{"formula": "cubic K3Sb", "xc": "PBE+D3", "remark": "doubtful", "directional harmonic mean hole mass ⟨1/m_h*⟩⁻¹ [m_e]": 0.422}
{"formula": "MgCdW2O8", "sg": "P2", "case": "+3.6% uniaxial strain along [001]", "xc": "DFT-r2SCAN", "remark": "doubtful", "directional harmonic mean hole mass ⟨1/m_h*⟩⁻¹ [m_e]": 1.905}
{"formula": "Al4PAs2Sb", "sg": "Amm2", "xc": "PBEsol+D3(BJ)", "directional harmonic mean hole mass ⟨1/m_h*⟩⁻¹ [m_e]": 0.237}
{"formula": "GeSi2N4", "sg": "Cc", "case": "-1% uniaxial strain along [001]", "xc": "DFT-PBEsol", "remark": "doubtful", "directional harmonic mean hole mass ⟨1/m_h*⟩⁻¹ [m_e]": 1.264}
{"formula": "Sr2SnTiO6", "sg": "Pmm2", "xc": "DFT-PBE", "remark": "doubtful", "directional harmonic mean hole mass ⟨1/m_h*⟩⁻¹ [m_e]": 1.129}
{"formula": "GeSi7C8", "sg": "P3m1", "case": "-1.5% uniaxial strain along [0001]", "xc": "GFN1-xTB (tight binding)", "directional harmonic mean hole mass ⟨1/m_h*⟩⁻¹ [m_e]": 0.889, "elastic strain energy [meV atom⁻¹]": 3.398, "uniaxial stress (tension positive) [GPa]": -6.370}
{"formula": "CaMgCd2Cl8", "sg": "P2/m", "xc": "PBE+D3(BJ)", "remark": "doubtful", "directional harmonic mean hole mass ⟨1/m_h*⟩⁻¹ [m_e]": 1.614}
{"formula": "51R-SiC", "sg": "R3m", "case": "+1.5% biaxial strain in the (0001) plane", "xc": "DFT-PBE", "directional harmonic mean hole mass ⟨1/m_h*⟩⁻¹ [m_e]": 0.507, "elastic strain energy [meV atom⁻¹]": 8.167, "mean in-plane stress σ_∥ (positive = tensile) [GPa]": 8.149, "experiment": "unstrained SiC (6H, P63mc): hole mass 1 m_e"}